When Na2YSbTe4 (P2/m) is calculated with MACE-MPA-0 (machine-learned potential), the formation energy per atom is -0.92 eV per atom.
We ran DFT-HSE06 on TaNb (Pmm2) and found that its calculated band gap is 0.00 eV.
When TaNbWMo (F-43m) is calculated with HSE12s, the calculated band gap is 0.00 eV.
When TiFePt2 (I4/mmm) is calculated with DFT-r2SCAN, the c12 is 191.6 GPa, the c13 is 157.3 GPa, the c33 is 350.4 GPa, the c44 is 126.0 GPa, the maximum local spin moment is 3.048 μB and the ν_H is 0.288.
When TaMoSi3C5 (P3m1) is calculated with DFT-r2SCAN, the volume is 11.6 A^3/atom.
When RuNi3Cu3Al (R3m) is calculated with SOGGA (remark: doubtful: it includes the strain energy of another functional's geometry), the formation energy per atom is -0.01 eV per atom.
We ran DFT-r2SCAN on Ta3Ni4 (I4/mmm) (uniaxial strain ∥ [100]: -1%) and found that its near-Fermi-level density of states (DOS, window half-width ≈ 0.2 eV) is 0.467 states/eV per atom, its E_strained − E_unstrained is 0.668 meV per atom and its uniaxial normal stress (compression negative) is -1.564 GPa.
We ran vdW-DF-cx on Rb2NbBr2I4 (C2/m) (uniaxial strain ∥ [100]: +0.5%) and found that its volume is 36.8 A^3/atom.
We ran CHGNet 0.3.0 (machine-learned potential) on Ti3Co3RuAl (C2221) (+4.5% shear strain between [100] and [010]) and found that its E_strained − E_unstrained is 3.405 meV per atom and its σ_shear is 1.383 GPa.
When LaInS2 (R-3m) is calculated with PET-OMat-S (machine-learned potential), the volume is 29.3 A^3/atom.
We ran DFT-PBEsol on CaGeC2O6 (R-3) and found that its lowest photon energy hν with α ≥ 10 μm⁻¹ is 3.591 eV, its 589 nm reflectivity is 12.33 %, its index of refraction n for 589 nm light is 2.082, its imaginary refractive index (589 nm) is 0.000, its index of refraction n for 193 nm light is 2.488 and its imaginary refractive index (193 nm) is 0.965.
When Ti2Cu2Co2ZnAl (P-4m2) is calculated with SevenNet-0 (machine-learned potential), the volume is 12.7 A^3/atom.
When Co3InSn2 (P4mm) is calculated with r2SCAN+rVV10, the lattice parameter a is 3.065 Å, the lattice parameter c is 10.80 Å, the ρ_calc is 8.655 g/cm3 and the mean nearest-neighbor separation is 2.623 Å.
When MnCuZn6 (P4/mmm) is calculated with DFT-PBEsol, the near-Fermi-level density of states (DOS, window half-width ≈ 0.2 eV) is 0.355 states/eV per atom, the spin polarization near E_F is -25.97 % and the maximum local spin moment is 2.962 μB.
We ran MS0 on BaAgCuBi2 (P4/nmm) and found that its volume is 26.6 A^3/atom.
We ran DFT-PBEsol on CTe2 (P42/mnm) (remark: doubtful: it includes the strain energy of another functional's geometry) and found that its formation energy per atom is 1.34 eV per atom.